compound, symmetry, case, method, result
ZrSeHI, -, sheet, HSE06+D3, theoretical bandgap 2.59 eV
Hg3ZnSe2Te2, #156, -, r²SCAN, ρ 7.273 g/cm³; average distance from each atom to its closest neighbor 2.641 Å; unit cell dimension a 4.424 Å; cell parameter along the c axis 14.55 Å; mean Se–neighbor distance (4 nearest neighbors) 2.672 Å